Calculations on Mg4N2S (space group Cmcm) with r2SCAN yield a ΔHf of -1.03 eV atom⁻¹.
With r2SCAN, we obtain for Cu7P12S9Cl7 (space group P63mc) a ΔHf of -0.43 eV atom⁻¹.
Calculations on Tm2Pd2Pb (space group P4/mbm) with r2SCAN yield a ΔHf of -0.93 eV atom⁻¹.
With r2SCAN, we obtain for Zr2CoGa8 (space group P4/mmm) a ΔHf of -0.44 eV atom⁻¹.
Calculations on K2BaPbF6 (space group P21/c) with r2SCAN yield a ΔHf of -3.13 eV atom⁻¹.
Calculations on Cu3NiBr8 (space group C2/m) with r2SCAN+U+rVV10 yield a ΔHf of -0.47 eV atom⁻¹.
Calculations on Na3AgIn2 (space group Fd-3m) with r2SCAN yield a ΔHf of -0.20 eV atom⁻¹.
Calculations on Sr2CuRhO5 (space group Cmc21) with r2SCAN+U yield a ΔHf of -1.89 eV atom⁻¹.
With r2SCAN, we obtain for V6GeP (space group Pm-3) a ΔHf of -0.55 eV atom⁻¹.
With r2SCAN, we obtain for Ba2MgPd4Sb3 (space group P-4m2) a ΔHf of -0.87 eV atom⁻¹.
Calculations on CsTl2ClF2 (space group P21/m) with r2SCAN+rVV10 yield a ΔHf of -1.99 eV atom⁻¹.
Calculations on Y2PtIn (space group P4/mmm) with r2SCAN yield a ΔHf of -0.95 eV atom⁻¹.
With r2SCAN, we obtain for K2Ru(NO)(NO2)2Cl3 (space group P21/m) a ΔHf of -0.97 eV atom⁻¹.
With r2SCAN, we obtain for ScMg5Ag4 (space group P4/mmm) a ΔHf of -0.17 eV atom⁻¹.
With r2SCAN, we obtain for ErCo2Ge2 (space group I4/mmm) a ΔHf of -0.55 eV atom⁻¹.
With r2SCAN, we obtain for KHfF5 (space group Immm) a ΔHf of -3.79 eV atom⁻¹.
With r2SCAN, we obtain for Sr5In4 (space group C2/m) a ΔHf of -0.48 eV atom⁻¹.
With r2SCAN+rVV10, we obtain for C17H16N2S (space group P-1) a ΔHf of 0.03 eV atom⁻¹.
With r2SCAN, we obtain for Mg2Ni3As (space group R-3m) a ΔHf of -0.37 eV atom⁻¹.
Calculations on Heusler ThAu2In with r2SCAN yield a ΔHf of -0.70 eV atom⁻¹.
Calculations on W2Si (space group I4/mcm) with r2SCAN yield a ΔHf of -0.14 eV atom⁻¹.
With r2SCAN, we obtain for Ag2HfTeO6 (space group R3) a ΔHf of -1.57 eV atom⁻¹.
With r2SCAN+rVV10, we obtain for Rb3TlPu3Se8 (space group R-3m) a ΔHf of -1.47 eV atom⁻¹.
Calculations on SrPuV2O8 (space group I-4m2) with r2SCAN yield a ΔHf of -3.02 eV atom⁻¹.
Calculations on BaMgGa2Al (space group I-4m2) with r2SCAN yield a ΔHf of -0.43 eV atom⁻¹.
With r2SCAN, we obtain for Sc2AgZn3 (space group Pmm2) a ΔHf of -0.34 eV atom⁻¹.
Calculations on YCoAl5 (space group P4/mmm) with r2SCAN yield a ΔHf of -0.45 eV atom⁻¹.
With r2SCAN, we obtain for TiNi6In (space group P4/mmm) a ΔHf of -0.26 eV atom⁻¹.
With r2SCAN, we obtain for Sr2Pd4SnSi3 (space group P-4m2) a ΔHf of -0.72 eV atom⁻¹.
Calculations on Ti3Pt4 (space group R-3) with r2SCAN yield a ΔHf of -0.96 eV atom⁻¹.
Calculations on AgAsO2 (space group C2) with r2SCAN yield a ΔHf of -0.89 eV atom⁻¹.
Calculations on Rb3LiCu2F9 (space group P-3m1) with r2SCAN yield a ΔHf of -2.51 eV atom⁻¹.